{"compound": "C13H10CdFNO5", "space_group": "#2", "method": "r²SCAN+rVV10", "dNN(Cd–O) [angstrom]": 2.20}
{"compound": "BiAg6Cl12", "space_group": "#148", "method": "r²SCAN+rVV10", "total spin magnetic moment with spin-orbit coupling [μB per formula unit]": 0.67}
{"compound": "ReAgNaCl6", "space_group": "#163", "method": "r²SCAN+rVV10", "Cl quadrupolar coupling magnitude [MHz]": 31.3, "highest Cl NQR frequency [MHz]": 16.0}
{"compound": "Fe2Hf2Si2C", "space_group": "#12", "method": "r2SCAN", "remark": "metallic, and in good metals electrons carry most of the heat", "Pugh's ratio B/G": 1.42, "longitudinal wave speed cL [km s⁻¹]": 5.79, "shear sound velocity [km s⁻¹]": 3.49, "Debye velocity [km s⁻¹]": 3.86, "ΘD [K]": 486, "theoretical minimum κL [W/m-K]": 1.3}
{"compound": "C3H3N7O3", "space_group": "#2", "method": "r²SCAN+rVV10", "electron effective mass m* [m_e]": 29.00}
{"compound": "IrTb2Ba3O9", "space_group": "#164", "method": "r2SCAN", "net non-4f magnetic moment [μB per formula unit]": 0.00}
{"compound": "Cs2CaP2O6", "space_group": "R-3m", "method": "r2SCAN", "me* (∥ ab) [m_e]": 0.90, "electron m* (∥ c) [m_e]": 0.77}
{"compound": "ordered MgIn0.5Al0.5", "space_group": "#166", "method": "r2SCAN", "real permittivity ε′ at 633 nm": -27, "ε″(633 nm)": 35}